Formula  Symmetry  Functional  Bulk modulus [GPa]
BaAg₂SiS₃Se  P1, no. 1  PET-OMat-S+D3(BJ) (machine-learned potential)  48
Hf₂VMo₂ intermetallic  R-3m, no. 166  HSE06  161
Ga₂Al₅As₅Bi₂  R3m, no. 160  PBEsol  60
TiIr  Cmmm  HSE06  252